Relaxed structures from a DFT study of the aqueous cleavage of the Ge-N bond of GeF3-NH2 (a cluster model of the oxidised surface of a nitride of Ge) by water; 3 further explicit waters

They can include metastable forms and fragments. Learned potentials proposed many of the starting structures.

The reactants' complex (3 F, 1 Ge, 10 H, 1 N and 4 O atoms, singlet), relaxed in B3LYP-D4 in a continuum of water:
19
pbc="F F F"
F 0.587 1.353 1.771
Ge 1.957 0.413 1.237
F 2.545 -0.294 2.721
F 3.176 1.594 0.855
N 1.539 -0.629 -0.158
O -0.733 -2.284 0.582
O 0.305 0.927 -2.234
O -2.32 0.91 -1.46
O -2.044 0.065 1.129
H 2.361 -1.123 -0.517
H 0.796 -1.312 0.095
H -1.258 -1.482 0.836
H -0.607 -2.774 1.408
H 0.772 0.382 -1.555
H 0.465 0.473 -3.075
H -2.655 1.814 -1.555
H -1.386 0.944 -1.787
H -2.174 0.415 0.212
H -1.328 0.609 1.496

The products' complex (3 F, 1 Ge, 10 H, 1 N and 4 O atoms, singlet), relaxed in B3LYP-D4 in a continuum of water:
19
pbc="F F F"
F -0.36 -1.604 3.225
Ge -0.071 -0.364 1.981
F -0.454 -1.622 0.7
F 0.307 0.852 3.313
N -0.347 -0.806 -1.979
O -2.036 1.308 -1.176
O -1.485 0.599 1.436
O 2.203 0.222 -1.343
O 1.592 -0.223 1.316
H 0.636 -0.455 -1.948
H -0.48 -1.415 -1.157
H -0.529 -1.317 -2.848
H -1.672 2.193 -1.327
H -1.844 1.109 -0.229
H -1.592 1.378 2.007
H 2.982 -0.309 -1.567
H -1 0.003 -1.874
H 2.109 0.399 1.853
H 2.041 0.051 -0.385

An intermediate (3 F, 1 Ge, 10 H, 1 N and 4 O atoms, singlet), relaxed in B3LYP-D4 in a continuum of water:
19
pbc="F F F"
F 0.501 -0.423 -2.821
Ge 0.575 0.016 -1.055
F 1.682 1.445 -1.336
F -0.386 -1.429 -0.517
N 2.229 -1.142 -0.952
O 0.904 0.357 0.916
O -1.069 -0.062 2.514
O -0.942 1.045 -1.081
O -2.916 0.756 0.732
H 2.018 -2.104 -1.238
H 2.613 -1.177 -0.003
H 1.21 1.263 1.088
H 0.123 0.173 1.556
H -1.166 -1.004 2.723
H -1.846 0.165 1.934
H 2.963 -0.788 -1.573
H -0.73 1.964 -1.306
H -3.528 0.081 0.4
H -2.234 0.866 0.018

An intermediate (3 F, 1 Ge, 10 H, 1 N and 4 O atoms, singlet), relaxed in B3LYP-D4 in a continuum of water:
19
pbc="F F F"
F 1.004 -2.805 -1.23
Ge 0.803 -1.215 -0.37
F -0.673 -1.821 0.408
F 2.255 -1.538 0.601
N 0.681 -0.222 -1.895
O -2.006 0.639 -2.161
O -1.592 1.695 0.31
O 0.899 0.114 3.319
O 0.629 0.423 0.722
H 1.107 0.703 -1.808
H 1.063 -0.701 -2.711
H -1.095 0.243 -2.157
H -2.612 -0.118 -2.155
H -1.849 1.375 -0.595
H -1.471 2.653 0.222
H 1.832 0.069 3.583
H 0.518 -0.726 3.622
H -0.234 0.947 0.58
H 0.739 0.285 1.714

An intermediate (3 F, 1 Ge, 10 H, 1 N and 4 O atoms, singlet), relaxed in B3LYP-D4 in a continuum of water:
19
pbc="F F F"
F -1.024 2.233 1.545
Ge 0.191 1.685 0.288
F 0.88 3.325 0.225
F 1.422 1.183 -1.043
N 0.898 0.39 1.422
O -2.403 -1.032 -0.122
O -1.168 1.34 -0.84
O -0.021 -1.845 0.509
O 1.233 -1.457 -1.739
H 0.674 0.579 2.402
H 1.914 0.319 1.328
H -3.001 -0.914 0.633
H -0.995 -1.628 0.297
H -2.107 -0.123 -0.37
H -0.824 1.103 -1.717
H 0.355 -0.944 0.975
H 0.462 -1.843 -0.385
H 2.106 -1.87 -1.823
H 1.407 -0.501 -1.584

An intermediate (3 F, 1 Ge, 10 H, 1 N and 4 O atoms, singlet), relaxed in B3LYP-D4 in a continuum of water:
19
pbc="F F F"
F -0.28 0.58 3.281
Ge -0.798 -0.06 1.656
F -2.344 -0.56 2.367
F -1.486 -0.54 0.001
N -0.698 1.751 0.958
O 0.104 -0.435 -2.181
O 0.579 -1.155 1.589
O 1.263 1.796 -1.042
O 1.215 -2.484 -0.698
H -1.577 2.018 0.498
H 0.067 1.815 0.234
H -0.637 -0.445 -1.538
H 0.881 -1.87 -1.391
H 0.696 -1.645 0.732
H -0.299 -0.456 -3.063
H 2.14 1.55 -0.71
H 0.953 1.014 -1.555
H 0.725 -3.309 -0.837
H -0.504 2.434 1.699
